p(2×1)-O/Mo(110) (0.5 ML, threefold hollow), C atom (bonded to N and 2 C; one of 2 alike) of intact adsorbed benzotriazole, coverage = 0.89/nm2 by PBEsol ΔSCF on r2SCAN+rVV10 geometries (remark: not checked against measurements) -> core-level C 1s binding-energy shift (relative to C bonded to N and 2 C in gaseous benzotriazole, a mean over 2 such atoms, after adding the adsorbate-free surface's work function) -0.70 eV
hydroxylated α-cristobalite SiO2(101) (single silanols, 4.9 OH/nm²), C atom (in a molecule with no bond to the surface; bonded to 2 H, N and C; one of 2 alike) of intact adsorbed SiMe3(NEt2), coverage = 0.61/nm2 by r2SCAN ΔSCF on r2SCAN+rVV10 geometries (remark: not checked against measurements) -> core-level C 1s binding-energy shift (relative to C bonded to 2 H, N and C in gaseous SiMe3(NEt2)) -0.04 eV
(0001) face of beta-Si3N4 bearing 6.0 NH2 and 6.0 NH species per square nanometre, C atom (in a molecule with no bond to the surface; bonded to 3 H and C; one of 4 alike) of intact adsorbed Zr(NEtMe)4, coverage = 0.67/nm2 by HSE06 ΔSCF on r2SCAN+rVV10 geometries (remark: not checked against measurements) -> ΔBE(C 1s) relative to the C bonded to 3 H and C in gaseous tetrakis(ethylmethylamino)zirconium -0.80 eV
amorphous HfO2 with a surface fluorine density of 6.7 nm⁻², C atom (bonded to 2 H, C and Al, and to Hf of the surface) of intact adsorbed AlEt3, coverage = 0.84/nm2 by PBEsol ΔSCF on r2SCAN+rVV10 geometries (remark: not checked against measurements; one small patch, and a learned potential made the glass; the surface is metastable, as it has a lower form) -> core-level shift (CLS) of C 1s relative to carbon bonded to 2 H, one C and one Al in the free AlEt3 molecule -0.22 eV
model of the nitrided SiO2–4H-SiC(11-20) interface, C atom (bonded to 1 C at 1.58 Å and 3 Si at 1.91 to 1.93 Å; bonded to the added C; 2.1 Å into the 4H-SiC from the interface) at C on Si's site (charge 0; 0.9 Å into the 4H-SiC from the interface) in a stack by PBEsol ΔSCF on HSE06 geometries (remark: atoms' shifts narrowly missed their lab check; one small model of the interface) -> C 1s XPS chemical shift from the mean binding energy in the defect-free 4H-SiC interior 0.58 eV, initial-state contribution to the C 1s core-level shift relative to the mean line position inside defect-free 4H-SiC 0.46 eV, core-hole screening component of the carbon 1s XPS shift from the mean peak position inside the 4H-SiC without the defect 0.12 eV
hydroxyl-covered monoclinic ZrO2(-111) with a bridging OH density of 4.5 × 10¹⁴ cm⁻², C atom (bonded to O, and to Zr of the surface) of intact adsorbed CO, coverage = 0.75/nm2 by r2SCAN ΔSCF on r2SCAN+rVV10 geometries (remark: not checked against measurements; less sure, as electrons probably drifted into a level that the hole pulls down) -> ΔBE(C 1s) vs. C bonded to O in CO(g) -3.15 eV, C 1s core-level shift minus its initial-state part, relative to C bonded to O in gas-phase CO -3.78 eV